DFT results

| Compound | Symmetry | Case | Functional | Remark | Result |
|---|---|---|---|---|---|
| cubic diamond (C) | - | sulfur-aluminum pair (S_C–Al_C) | hybrid DFT (HSE06) | - | binding energy of the complex for Al_C⁻ + S_C²⁺ → (Al_C–S_C)⁺ (energy cost of separating the pair) 2.57 eV; binding energy of the complex for Al_C⁻ + S_C⁺ → (Al_C–S_C)⁰ (energy cost of separating the pair) 1.08 eV; binding energy of the complex for Al_C⁻ + S_C⁰ → (Al_C–S_C)⁻ (energy cost of separating the pair) 0.37 eV |
| 4H-SiC | No. 186 | vacancy-arsenic pair (V_C–As_Si) | DFT (r2SCAN) | - | binding energy of the complex for As_Si⁺ + V_C²⁺ → (As_Si–V_C)³⁺ (energy cost of separating the pair) -0.18 eV; binding energy of the complex for As_Si⁺ + V_C⁺ → (As_Si–V_C)²⁺ (energy cost of separating the pair) 0.74 eV; binding energy of the complex for As_Si⁺ + V_C⁰ → (As_Si–V_C)⁺ (energy cost of separating the pair) 1.67 eV; binding energy of the complex for As_Si⁺ + V_C⁻ → (As_Si–V_C)⁰ (energy cost of separating the pair) 2.30 eV; binding energy of the complex for As_Si⁺ + V_C²⁻ → (As_Si–V_C)⁻ (energy cost of separating the pair) 2.62 eV |
| ZrSiO4 | I41/amd | vacancy of O next to a vacancy of Si | PBE0 | v_O–v_Si(+2) can rearrange into a lower defect; the host may rearrange around v_O–v_Si(+2); v_O–v_Si can rearrange into a lower defect; v_Si(0) can rearrange into a lower defect; the host may rearrange around v_Si(0); v_Si can rearrange into a lower defect | binding energy of the complex for V_O²⁺ + V_Si⁰ → (V_O–V_Si)²⁺ (energy cost of separating the pair) 3.17 eV |
| cassiterite (SnO2) | - | niobium-nitrogen pair (Nb_Sn–N_O) | DFT (r2SCAN) | N_O–Nb_Sn(+6) may not be converged; the host may rearrange around N_O–Nb_Sn(+6); N_O(+5) can rearrange into a lower defect; N_O(+5) may not be converged; the host may rearrange around N_O(+5) | binding energy of the complex for N_O⁵⁺ + Nb_Sn⁺ → (N_O–Nb_Sn)⁶⁺ (energy cost of separating the pair) -0.36 eV |
| InGaZnO4 | No. 10 | vacancy-silicon pair (V_O–Si_Ga), compositionally ordered alloy | DFT (r2SCAN) | - | binding energy of the complex for Si_Ga⁺ + V_O²⁺ → (Si_Ga–V_O)³⁺ (energy cost of separating the pair) -0.24 eV; binding energy of the complex for Si_Ga⁺ + V_O⁰ → (Si_Ga–V_O)⁺ (energy cost of separating the pair) 0.34 eV |
| m-ZrO2 | - | hafnium-carbon pair (Hf_Zr–C_O) | DFT (r2SCAN) | the host may rearrange around C_O(+4) | binding energy of the complex for C_O⁴⁺ + Hf_Zr⁰ → (C_O–Hf_Zr)⁴⁺ (energy cost of separating the pair) 0.02 eV |
| wurtzite GaN | P63mc | Cd on Ga's site next to Ge on Ga's site | hybrid DFT (HSE06) | - | binding energy of the complex for Fermi energy at the valence band edge (energy cost of separating the pair) 0.16 eV; binding energy of the complex for Fermi energy at mid-gap (energy cost of separating the pair) 0.53 eV; binding energy of the complex for Fermi energy at the conduction band edge (energy cost of separating the pair) 0.53 eV; binding energy of the complex for neutral pair from neutral constituents (energy cost of separating the pair) 3.26 eV |
| α-quartz SiO2 | No. 154 | hydrogen-hydrogen pair (H_i–H_i) | hybrid DFT (HSE06) | the host may rearrange around H_i–H_i(-2) | binding energy of the complex for H_i⁻ + H_i⁻ → (H_i–H_i)²⁻ (energy cost of separating the pair) -0.63 eV |